{"formula": "ZrSSe", "case": "sheet", "xc": "MS2", "electron affinity (EA) [eV]": 5.2}
{"formula": "CdSn2O3", "case": "free-standing 2D crystal, on the lattice of MgSn2O3", "xc": "PBE", "electron affinity (EA) [eV]": 3.5}
{"formula": "FeAu2SiS4", "case": "free-standing 2D crystal", "xc": "PBE", "electron affinity (EA) [eV]": 4.7}
{"formula": "MoTe2", "case": "sheet", "xc": "PBEsol", "electron affinity (EA) [eV]": 3.7}
{"formula": "titanium disulfide", "case": "free-standing 2D crystal, on the lattice of HfS2", "xc": "PBEsol", "electron affinity (EA) [eV]": 5.8}
{"formula": "BiSbTe3", "case": "free-standing 2D crystal, +4.5% biaxial strain in its plane", "xc": "LDA", "electron affinity (EA) [eV]": 5.2}
{"formula": "bismuth sulfide", "case": "free-standing 2D crystal", "xc": "r2SCAN+rVV10", "electron affinity (EA) [eV]": 5.3}
{"formula": "bismuth telluride", "case": "free-standing 2D crystal", "xc": "HSE06", "electron affinity (EA) [eV]": 4.3}
{"formula": "cadmium chloride", "case": "free-standing 2D crystal", "xc": "PBEsol", "electron affinity (EA) [eV]": 3.9}
{"formula": "In2Sb2S3Te2Se", "case": "free-standing 2D crystal, on the lattice of Bi2Sb2S3Te2Se", "xc": "AM05", "remark": "doubtful", "electron affinity (EA) [eV]": 4.1}
{"formula": "InS", "case": "sheet, +0.8% biaxial strain in its plane", "xc": "revTPSS", "electron affinity (EA) [eV]": 4.5}
{"formula": "Ba2SnGeS4", "case": "free-standing 2D crystal", "xc": "LDA", "remark": "doubtful", "electron affinity (EA) [eV]": 2.5}
{"formula": "GeSSe", "case": "free-standing 2D crystal, on the lattice of SnSSe", "xc": "PBEsol", "remark": "doubtful", "electron affinity (EA) [eV]": 6.2}
{"formula": "titanium dioxide", "case": "free-standing 2D crystal", "xc": "TPSS", "electron affinity (EA) [eV]": 5.6}
{"formula": "Sn3V2O8", "case": "free-standing 2D crystal, +2.4% biaxial strain in its plane", "xc": "HSEsol", "electron affinity (EA) [eV]": 3.2}
{"formula": "WMo2S4TeSe", "case": "free-standing 2D crystal, +3% biaxial strain in its plane", "xc": "PBE", "remark": "doubtful", "electron affinity (EA) [eV]": 4.0}